Task: estimate the PET-OMat-S (machine-learned potential) result for cubic ordered Hf0.75Ti0.25O2 (P-43m, no. 215).
Answer: isotropic average of the lattice thermal conductivity tensor at 300 K 3.482 W/mK and lattice thermal conductivity (κxx + κyy + κzz)/3 at 300 K with one isotope per element 3.486 W/mK

Q: What does PET-OMAD-S (machine-learned potential) give for tetragonal Co2HfSi2 (I4/mmm, no. 139) (remark: without LO-TO splitting)?
A: The maximum zone-center phonon frequency (no LO-TO splitting) is 528 cm^-1.

Q: What does MACE-MPA-0 (machine-learned potential) give for Sr2PdZn (R3m)?
A: The atomic volume is 33.8 A^3/atom.

Task: estimate the MS-B86bl result for rhombohedral Hf2In2N (R-3m, no. 166).
Answer: N(E) within ~0.2 eV of EF 0.369 states/eV per atom

Task: estimate the BLYP result for orthorhombic Co2RhNi3Mg6 (Immm, no. 71).
Answer: atomic volume 14.6 A^3/atom

Q: What does PBEsol give for Al5P2AsSb2 (R3m) (remark: without LO-TO splitting)?
A: The maximum zone-center phonon frequency (no LO-TO splitting) is 433 cm^-1.

Q: What does PET-OMAD-S (machine-learned potential) give for cubic BaSrAgBi (F-43m, no. 216) (+1.5% biaxial strain in the (111) plane) (remark: without LO-TO splitting)?
A: The maximum zone-center phonon frequency (no LO-TO splitting) is 98 cm^-1.

Task: estimate the HSE06 result for monoclinic ordered CdGeAs0.5P1.5 (C2, no. 5) (-1% uniaxial strain along [100]).
Answer: atomic volume 23.1 A^3/atom

Task: estimate the PBE0-1/3 result for beta-cristobalite AlPO4 (F-43m).
Answer: frequency of the lowest Γ-point optical mode (negative values denote imaginary frequencies) -69.08 cm^-1

Task: estimate the r2SCAN+rVV10+SOC result for orthorhombic PbYAgS2Se (Cmcm, no. 63).
Answer: atomic volume 23.6 A^3/atom

Q: What does r2SCAN give for tetragonal Rb2CaCl2I2 (I4/mmm, no. 139)?
A: The static relative permittivity is 7.0.

Q: What does optB88-vdW give for trigonal NbTiN (P31m, no. 157) (on the lattice of NbVN)?
A: The calculated E_gap is 0.00 eV.

Task: estimate the HISS+SOC result for cubic PdRhIn2 (Fm-3m, no. 225) (on the lattice of PdNiIn2).
Answer: N(E) within ~0.2 eV of EF 0.364 states/eV per atom and Fermi-surface average of vF 9.485 10⁵ m/s

Task: estimate the PBEsol result for trigonal ordered Hg0.5Mg0.5S (P3m1, no. 156).
Answer: effective mass of electrons 0.11 m0

Task: estimate the r2SCAN result for L10 PtMn (+2.25% biaxial strain in the (110) plane).
Answer: net spin moment 0.00 μB/atom

Q: What does PBEsol give for trigonal Mg5ZnTe6 (P31m, no. 157)?
A: The effective mass of electrons is 0.16 m0.